* PtIr2Nb in P4/mmm, tetragonal: LDA (VWN) (remark: doubtful: it includes the strain energy of another functional's geometry) mixing energy relative to NbIr3 and NbPt3 in the Pm-3m structure 0.918 meV per atom